Crystal & Symmetry & Case & Functional & Remark & Substitution energy [eV] \\
\hline
Pd3Al & P4/mbm & Ga substituting for Al, 1 in 8 & BEEF-vdW & doubtful: it includes the strain energy of another functional's geometry & 0.58 \\